First-principles data

crystal, system, theory, remark, result
pristine (111) facet of Cu, "ordered monolayer of the alkyne C20H38 (R-C≡CH → RCC* + ½ H2, R = octadecyl), 3.64 molecules per nm², 1 per cell", optB88-vdW on rev-vdW-DF2 geometries, this kind of calculation missed its lab check; such changes were mostly too negative; noisy by about 0.05 eV, work function change upon coating -1.69 eV
"α-Al2O3 (surface orientation (0001), no adsorbates)", "ordered monolayer of the phosphonic acid C12H27O3P (R-PO(OH)2 → RPO3H* + H*, R = dodecyl, H* on a surface anion), 5.11 molecules per nm², 1 per cell", optB88-vdW on rev-vdW-DF2 geometries, "this kind of calculation missed its lab check; such changes were mostly too negative; protons moved, so the layer isn't quite the equation's product; includes a rearrangement of the surface", "vacuum level shift ΔE_vac on coating, excluding band bending -0.18 eV"